First-principles data

formula & space group & system & theory & surface energy per unit area [J/m2] \\
\hline
In2GeS & I-42d & (110) surface, 4.2 Å film & DFT (PBEsol) & 0.39 \\
Co3GeMn2(10-10) surface & P-3m1 & t_film = 10.4 Å & DFT (PBEsol) & 2.72 \\
Al5Ni4Ru(110) surface & P4/mmm & t_film = 6.2 Å & MACE-MPA-0 (machine-learned potential) & 1.67 \\
N5Sc4Zr(010) surface & Immm & t_film = 6.7 Å & r2SCAN meta-GGA & 1.50 \\